[DFT (r2SCAN)] Al2MoO4(SeO3)2 (#62): electron density of states mass = 14 m_e, effective density of conduction states at 300 K = 1.3e+21 per cm³, distance to the next conduction band = 0.00 eV, hole mass = 3.9 m_e, hole density of states mass = 3.8 m_e, effective density of valence states at 300 K = 1.9e+20 per cm³
[DFT (r2SCAN)] K2PuAs2O6 (#12): electron density of states mass = 4.5 m_e, effective density of conduction states at 300 K = 2.4e+20 per cm³, distance to the next conduction band of its spin = 0.15 eV, distance to the conduction bottom of the other spin = 1.06 eV, hole mass = 2.8 m_e, hole density of states mass = 7.2 m_e
[DFT (r2SCAN)] Ba5TiN4F2 (#38): electron density of states mass = 0.96 m_e, effective density of conduction states at 300 K = 2.4e+19 per cm³, distance to the next conduction band = 0.87 eV, hole mass = 1.3 m_e, hole density of states mass = 2.0 m_e, effective density of valence states at 300 K = 7e+19 per cm³
[DFT (r2SCAN)] BaIr4In2Ge4 (#121): electron density of states mass = 3.5 m_e, effective density of conduction states at 300 K = 1.6e+20 per cm³, distance to the next conduction band = 0.16 eV, hole mass = 0.37 m_e, hole density of states mass = 0.59 m_e, effective density of valence states at 300 K = 1.1e+19 per cm³
[DFT (r2SCAN)] Na2CdThS4 (P2/m): electron density of states mass = 1.3 m_e, effective density of conduction states at 300 K = 3.7e+19 per cm³, distance to the next conduction band = 0.23 eV, hole mass = 1.1 m_e, hole density of states mass = 1.6 m_e, effective density of valence states at 300 K = 5.1e+19 per cm³
[r2SCAN+rVV10] Y2ZrS5 (Cmcm): electron density of states mass = 2.0 m_e, effective density of conduction states at 300 K = 6.9e+19 per cm³, distance to the next conduction band = 0.00 eV, hole mass = 0.74 m_e, hole density of states mass = 1.6 m_e, effective density of valence states at 300 K = 5e+19 per cm³
[r2SCAN+rVV10] Rb2In2Sb2O (C2/m): electron density of states mass = 0.62 m_e, effective density of conduction states at 300 K = 1.2e+19 per cm³, distance to the next conduction band = 1.39 eV, hole mass = 0.57 m_e, hole density of states mass = 2.6 m_e, effective density of valence states at 300 K = 1e+20 per cm³
[DFT (r2SCAN)] CsNaHfO3 (#63): electron density of states mass = 0.48 m_e, effective density of conduction states at 300 K = 8.4e+18 per cm³, distance to the next conduction band = 0.68 eV, hole mass = 2.1 m_e, hole density of states mass = 3.7 m_e, effective density of valence states at 300 K = 1.8e+20 per cm³
[r2SCAN+rVV10] Cd(CH4N2S)2(SCN)2 (bis(thiourea) cadmium thiocyanate) (#2): electron density of states mass = 3.0 m_e, effective density of conduction states at 300 K = 1.3e+20 per cm³, distance to the next conduction band = 0.37 eV, hole mass = 8.0 m_e, hole density of states mass = 12 m_e, effective density of valence states at 300 K = 1.1e+21 per cm³
[DFT (r2SCAN)] Tl3Mg2CdF9 (P-3m1): electron density of states mass = 1.3 m_e, effective density of conduction states at 300 K = 3.5e+19 per cm³, distance to the next conduction band = 1.06 eV, hole mass = 4.4 m_e, hole density of states mass = 12 m_e, effective density of valence states at 300 K = 1.1e+21 per cm³
[r2SCAN+rVV10] Cs2MgZnCl6 (#166): electron density of states mass = 0.62 m_e, effective density of conduction states at 300 K = 1.2e+19 per cm³, distance to the next conduction band = 0.83 eV, hole mass = 3.3 m_e, hole density of states mass = 2.7 m_e, effective density of valence states at 300 K = 1.1e+20 per cm³
[r2SCAN+rVV10] Rb2AsCl3F2 (#2): electron density of states mass = 1.8 m_e, effective density of conduction states at 300 K = 6.2e+19 per cm³, distance to the next conduction band = 0.26 eV, hole mass = 4.2 m_e, hole density of states mass = 6.7 m_e, effective density of valence states at 300 K = 4.4e+20 per cm³
[r2SCAN+rVV10] ZrWMoO8 (P3m1): electron density of states mass = 2.2 m_e, effective density of conduction states at 300 K = 8.1e+19 per cm³, distance to the next conduction band = 0.00 eV, hole mass = 4.3 m_e, hole density of states mass = 13 m_e, effective density of valence states at 300 K = 1.2e+21 per cm³
[r2SCAN+rVV10] K3Sn2Br7 (#139): electron density of states mass = 0.83 m_e, effective density of conduction states at 300 K = 1.9e+19 per cm³, distance to the next conduction band = 0.00 eV, hole mass = 0.14 m_e, hole density of states mass = 0.43 m_e, effective density of valence states at 300 K = 7e+18 per cm³
[r2SCAN+rVV10] Rb2MgGeCl6 (#225): electron density of states mass = 1.2 m_e, effective density of conduction states at 300 K = 3.1e+19 per cm³, distance to the next conduction band = 1.37 eV, hole mass = 1.5 m_e, hole density of states mass = 7.2 m_e, effective density of valence states at 300 K = 4.8e+20 per cm³
[r2SCAN+U] CoMnCrO4 (#91): electron density of states mass = 0.51 m_e, effective density of conduction states at 300 K = 9e+18 per cm³, distance to the next conduction band of its spin = 0.17 eV, distance to the conduction bottom of the other spin = 1.71 eV, hole mass = 5.6 m_e, hole density of states mass = 6.9 m_e
[r2SCAN+rVV10] Ba3TaAs3O (#62): electron density of states mass = 1.9 m_e, effective density of conduction states at 300 K = 6.4e+19 per cm³, distance to the next conduction band = 0.00 eV, hole mass = 0.91 m_e, hole density of states mass = 1.3 m_e, effective density of valence states at 300 K = 3.6e+19 per cm³
[r2SCAN+rVV10] NaPdPaTe3 (#63): electron density of states mass = 22 m_e, effective density of conduction states at 300 K = 2.6e+21 per cm³, distance to the next conduction band = 0.00 eV, hole mass = 1.2 m_e, hole density of states mass = 3.2 m_e, effective density of valence states at 300 K = 1.4e+20 per cm³
[DFT (r2SCAN)] Pb2TiGeO6 (#99): electron density of states mass = 1.4 m_e, effective density of conduction states at 300 K = 4e+19 per cm³, distance to the next conduction band = 0.48 eV, hole mass = 0.63 m_e, hole density of states mass = 1.1 m_e, effective density of valence states at 300 K = 3e+19 per cm³
[DFT (r2SCAN)] Sr2ScAlS5 (#36): electron density of states mass = 0.83 m_e, effective density of conduction states at 300 K = 1.9e+19 per cm³, distance to the next conduction band = 0.35 eV, hole mass = 1.6 m_e, hole density of states mass = 1.9 m_e, effective density of valence states at 300 K = 6.7e+19 per cm³
[DFT (r2SCAN)] AgPtSbS3 (#19): electron density of states mass = 1.6 m_e, effective density of conduction states at 300 K = 5e+19 per cm³, distance to the next conduction band = 0.00 eV, hole mass = 1.1 m_e, hole density of states mass = 2.1 m_e, effective density of valence states at 300 K = 7.8e+19 per cm³
[DFT (r2SCAN)] K2ScAlO4 (#82): electron density of states mass = 0.49 m_e, effective density of conduction states at 300 K = 8.5e+18 per cm³, distance to the next conduction band = 1.85 eV, hole mass = 3.5 m_e, hole density of states mass = 5.2 m_e, effective density of valence states at 300 K = 3e+20 per cm³
[r2SCAN+rVV10] Tl3PaV2Te6 (#12): electron density of states mass = 4.8 m_e, effective density of conduction states at 300 K = 2.6e+20 per cm³, distance to the next conduction band of its spin = 0.10 eV, distance to the conduction bottom of the other spin = 0.26 eV, hole mass = 2.7 m_e, hole density of states mass = 4.1 m_e
[r2SCAN+U+rVV10] RbFeInCl6 (#5): electron density of states mass = 5.0 m_e, effective density of conduction states at 300 K = 2.8e+20 per cm³, distance to the next conduction band of its spin = 0.24 eV, distance to the conduction bottom of the other spin = 0.13 eV, hole mass = 13 m_e, hole density of states mass = 10 m_e